First-principles data

r2SCAN predicts that orthorhombic NiZr3B3 [Cmcm, no. 63] has a volumetric mass density of 6.73 g/cc, an energy relative to competing phases of 188 meV/atom, a cohesive energy of the solid of 6.38 eV per atom and a Fermi-level density of states of 0.63 per eV per atom.